DFT results

With r2SCAN+rVV10, we obtain for Ta_2 on H-terminated Si(100)-(2×1), one H per dimer atom (lowest form found, including any reaction with the surface) (remark: it reacts with the surface, and a lower structure may well be missing) a shortest Ta-Ta distance in the cluster of 2.45 Å, a minimum distance to surface H atoms of 1.83 Å, a Σq_Bader over the cluster atoms of 2.43 e, a net Hirshfeld spin moment of the cluster of 0.0 Bohr magnetons and an E_adh, frozen free-cluster reference (positive = bound) of 8.01 eV.